First-principles data

Y$_{3}$C in R$\bar{3}$m, pressurized to 0.5 GPa
functional: OFR2
volume: 25 Å³ per atom